DFT results

* Si, Ag_Si–Hᵢ center, charge +1, spin 1/2, about C1 symmetry, nucleus: Si with 3 Si at 2.31 to 2.38 Å and 1 Ag at 2.40 Å, 4.16 Å from the atom with the most spin: DD-PBE0 on HSE06 geometries site spin magnetisation (Voronoi-cell integration) 0.086 electrons